Simulation summary

crystal; symmetry; system; theory; remark; result; expt.
monoclinic GeSiSn; C2/m, no. 12; (001) surface plane, slab thickness 16.0 Å, H-passivated; r²SCAN+D3(BJ); -; calculated minimum direct band gap 0.900 eV; -
VW; Cmmm; (100) surface, 10.8 Å film; GGA-PBE; -; D(E) averaged from about 0.2 eV below to about 0.2 eV above EF 1.427 states/eV per atom; -
VW3Ge2Si6; C2/m; (100) surface, 3.9 Å film; GGA-PBEsol; -; surface formation energy 2.21 J/m2; -
Hf4S3Se5; -; sheet; GGA-PBEsol; -; electron affinity χ 5.10 eV; -
rhombohedral strontium nitride fluoride; R-3m, no. 166; (11-20) surface plane, 3.8-Å-thick slab; AM05; doubtful: it includes the strain energy of another functional's geometry; surface formation energy 0.84 J/m2; -
titanium mononitride; -; (001) surface plane, 8.4-Å-thick slab; WC; doubtful: it includes the strain energy of another functional's geometry; surface formation energy 1.53 J/m2; -
trigonal AsBrCd2; P3m1, no. 156; neutral As-on-Cd antisite (4-fold site), 36-atom simulation cell, with respect to the elemental phases; GGA-PBEsol; -; formation enthalpy 0.74 eV; -
GaSb3Se4Te2; -; neutral Sb-on-Te antisite (site 2 of 2) in a sheet, 20-atom simulation cell, with respect to the elemental phases; SevenNet-l3i5 (machine-learned potential); -; formation enthalpy 0.75 eV; -
orthorhombic indium vanadate; -; -; GGA-PBEsol; -; static relative permittivity 9.2; -
LiCuTi4S8; F-43m; -; GGA-PBEsol; -; enthalpy of mixing ΔH_mix from the Fd-3m end members LiTi2S4 and CuTi2S4 3.008 meV/atom; -
Ge5Si3; Cm; neutral Si-on-Ge antisite (site 4 of 10), 32-atom cell; GGA-PBE; -; "average outward relaxation of the first-neighbor shell around the defect -0.038 angstrom; greatest distance moved by any host atom 0.047 angstrom"; -
Fe3MnPtNi; P4mm; (110) surface, 7.2 Å film; GGA-PBEsol; doubtful; calculated energy band gap 0.00 eV; -
In5PAs4; R3m; (11-20) surface, 6.4 Å film; r²SCAN; -; "nearest-neighbor distance averaged over all atoms 2.604 angstrom; separation of the film's two opposite outermost atomic planes 4.831 angstrom; shortest interatomic distance 2.516 angstrom"; -
rhombohedral CdS3SeZn3; R3m, no. 160; -; WC; -; volume per atom 21.2 Å³/atom; -
hexagonal ordered Ge1.5Si1.5N4; P-6, no. 174; substitutional B impurity at the Ge site, 1 in every 6 substituted; AM05; doubtful: the moment doesn't fit the electron count, so bands are partly filled on this k-mesh; "M_tot per cell 0.836 Bohr magnetons; max. atomic spin moment ms 0.216 Bohr magnetons"; -
h-BN-type magnesia; -; (10-10) surface plane, 18.3-Å-thick slab; GGA-PBEsol; doubtful: it includes the strain energy of another functional's geometry; surface formation energy 1.15 J/m2; MgO (Fm-3m): mean surface energy 1 J/m² (298 K, in vacuum)